RPBE ΔSCF on r2SCAN+rVV10 geometries run on uncovered (110) face of tungsten, surface W atom (bonded to H and 10 W; level with the adsorbate-free surface's top heavy atom; one of 4 alike) beside reacted H2S (split into S (on W) and 2 × H (on W)), at a coverage of 0.88/nm² (remark: its lab check passed, but had no case like this; other products may be lower) finished: W 4f7/2 binding energy (referenced to the Fermi level, calibrated to one measured line) = 31.20 eV, ΔEB(W 4f7/2) relative to the substrate line = -0.19 eV